Calculated properties

formula & space group & method & DOS at the Fermi level [per eV per atom] \\
\hline
tetragonal MgZrNi2 & #123 & r²SCAN & 0.65 \\